Calculated properties

[evGW@r²SCAN] SrO2 (Cmcm): calculated widest gap near the Fermi level = 6.224 eV, calculated gap between filled and empty levels = 6.224 eV
[B3LYP] MgCdZn₄S₆ (No. 156), neutral magnesium-on-zinc antisite (Mg_Zn) (site 3 of 4), 36-atom host supercell: calculated widest gap near the Fermi level = 3.269 eV, calculated gap between filled and empty levels = 3.269 eV
[GW (G0W0@r²SCAN)] ordered Sn₀.₅Ge₀.₅Si₂N₄ (No. 82), neutral silicon-on-nitrogen antisite (Si_N) (next to 2 Si), 28-atom host supercell: calculated widest gap near the Fermi level = 1.417 eV, calculated gap between filled and empty levels = 1.339 eV
[HSE06] Li₂CdSiO₄ (No. 31), substitutional antimony impurity at the silicon site (Sb_Si), site fraction 1/4: calculated widest gap near the Fermi level = 3.390 eV, calculated gap between filled and empty levels = 0.000 eV
[B1WC] ordered Mg₀.₆₂₅Zn₀.₃₇₅O (No. 10): calculated widest gap near the Fermi level = 4.467 eV, calculated gap between filled and empty levels = 4.467 eV
[r²SCAN+D3(BJ)] NaAgV₂O₄F₄ (No. 13), substitutional molybdenum impurity at the vanadium site (Mo_V), site fraction 1/8 (remark: doubtful): calculated widest gap near the Fermi level = 1.530 eV
[HSE06] Sr₂AuBiO₆ (No. 12), substitutional lead impurity at the strontium site (Pb_Sr), site fraction 1/10: calculated widest gap near the Fermi level = 2.472 eV, calculated gap between filled and empty levels = 2.472 eV
[HSE06] Fr₂MnCl₄ (No. 139), substitutional oxygen impurity at the chlorine site (O_Cl) (next to 2 Mn), site fraction 1/16: calculated widest gap near the Fermi level = 2.783 eV, calculated gap between filled and empty levels = 2.783 eV, net spin moment of the cell = 1 μB, largest spin moment on one atom = 4.554 μB
[DD-RSH-CAM] ilmenite-type ZnGeO₃, substitutional tin impurity at the zinc site (Sn_Zn), site fraction 1/8: calculated widest gap near the Fermi level = 3.223 eV, calculated gap between filled and empty levels = 2.876 eV
[TPSSh] Ca₂BiSbO₆ (No. 148): calculated widest gap near the Fermi level = 3.466 eV, calculated gap between filled and empty levels = 3.466 eV
[DD-r²SCANH] ZnSnPAs (No. 24), substitutional lead impurity at the tin site (Pb_Sn), 10% Pb-doped: calculated widest gap near the Fermi level = 1.004 eV, calculated gap between filled and empty levels = 1.004 eV
[HSE06] K₂AuAsS₄ (No. 11), neutral potassium vacancy (V_K) (11-fold site), 32-atom host supercell: calculated widest gap near the Fermi level = 1.782 eV, calculated gap between filled and empty levels = 0.000 eV
[HSE06] CsScS₂ (No. 194): calculated widest gap near the Fermi level = 2.693 eV, calculated gap between filled and empty levels = 2.693 eV
[PBEsol] HfSnPtS6, sheet: calculated widest gap near the Fermi level = 1.550 eV, calculated gap between filled and empty levels = 1.550 eV
[r²SCAN] B-Nb₂O₅: calculated widest gap near the Fermi level = 3.055 eV, calculated gap between filled and empty levels = 3.055 eV; vs experiment: Nb2O5 (phase not stated): band gap = 3.4 eV (n-type)
[HSE06] Sr3In2As4 (C2/m), neutral Sr vacancy (5-fold site), 27-atom cell: calculated widest gap near the Fermi level = 0.599 eV, calculated gap between filled and empty levels = 0.000 eV
[HSE06] MgSiO3 post-perovskite (Cmcm), Ni substituting for Si, 1 in 6: calculated widest gap near the Fermi level = 3.946 eV, calculated gap between filled and empty levels = 2.673 eV; vs experiment: undoped MgSiO3 (enstatite, Pbca): band gap = 8.8 eV (300 K, normal-incidence specular reflectance)
[DD-r²SCANH] ScAl₅N₆ (No. 156), neutral nitrogen vacancy (V_N) (site 2 of 6), 48-atom host supercell (remark: doubtful): calculated widest gap near the Fermi level = 1.518 eV
[LDA] Ga₂Al₂N₃P (No. 35): calculated widest gap near the Fermi level = 0.203 eV, calculated gap between filled and empty levels = 0.203 eV
[HSE06] MgTl₂SnS₄ (No. 121), neutral native sulfur interstitial (Sᵢ), 32-atom host supercell: calculated widest gap near the Fermi level = 1.632 eV, calculated gap between filled and empty levels = 1.632 eV
[HSE06] Sn₆S₂SeTe₃ (No. 12), substitutional bromine impurity at the tellurium site (Br_Te) (site 2 of 2), site fraction 1/9: calculated widest gap near the Fermi level = 0.242 eV, calculated gap between filled and empty levels = 0.000 eV
[HSE06] ordered In₀.₄Ga₀.₄Al₀.₂N (No. 8), substitutional carbon impurity at the nitrogen site (C_N) (next to 2 Ga and 2 In), site fraction 1/25: calculated widest gap near the Fermi level = 1.333 eV, calculated gap between filled and empty levels = 1.333 eV, net spin moment of the cell = 1 μB, largest spin moment on one atom = 0.415 μB
[HSE06+SOC] rock-salt AlN: calculated widest gap near the Fermi level = 5.972 eV, calculated gap between filled and empty levels = 5.972 eV; vs experiment: AlN (phase not stated): band gap = 6.2 eV (298 K, second group's measurement, ±0.1 eV, optical absorption)
[r²SCAN] KHClI (No. 6): calculated widest gap near the Fermi level = 4.553 eV, calculated gap between filled and empty levels = 4.553 eV
[HSE06] ordered CdS₀.₂Se₀.₈ (No. 119), substitutional bismuth impurity at the cadmium site (Bi_Cd) (site 2 of 3), site fraction 1/15: calculated widest gap near the Fermi level = 1.696 eV, calculated gap between filled and empty levels = 0.000 eV
[HSE06] MgBeCd₂Te₄ (No. 1), substitutional arsenic impurity at the tellurium site (As_Te) (site 1 of 4), site fraction 1/16: calculated widest gap near the Fermi level = 2.091 eV, calculated gap between filled and empty levels = 0.000 eV
[r²SCAN] MnPbTeO₆ (No. 149), substitutional fluorine impurity at the oxygen site (F_O), 5.56% F-doped (remark: not the ground state): calculated widest gap near the Fermi level = 1.016 eV, calculated gap between filled and empty levels = 1.016 eV
[N12-SX] ordered Sc₀.₁₂₅In₀.₁₂₅Al₀.₇₅N (No. 156), neutral oxygen interstitial defect (Oᵢ), 48-atom host supercell: calculated widest gap near the Fermi level = 2.799 eV, calculated gap between filled and empty levels = 2.799 eV
[B3LYP] RuGaF6 (R-3) (remark: doubtful): calculated widest gap near the Fermi level = 2.865 eV
[HSE06] ordered Cd₀.₅Zn₀.₅Se₀.₂₅Te₀.₇₅ (No. 5), substitutional antimony impurity at the tellurium site (Sb_Te) (site 1 of 2), site fraction 1/12: calculated widest gap near the Fermi level = 1.563 eV, calculated gap between filled and empty levels = 0.000 eV
[HSE06] Mo3InS3 (P63/m), neutral S vacancy, 28-atom cell: calculated widest gap near the Fermi level = 0.247 eV, calculated gap between filled and empty levels = 0.247 eV
[DD-r²SCANH] TlGeF₂Br (No. 2), neutral thallium vacancy (V_Tl), 30-atom host supercell (remark: doubtful): calculated widest gap near the Fermi level = 2.559 eV